When a calcium atom occupying a titanium lattice site in titanium dioxide-II (substitution level 1/8) is calculated with DFT (r2SCAN) (remark: doubtful: it includes the strain energy of another functional's geometry), the energy of substitution is 5.93 eV.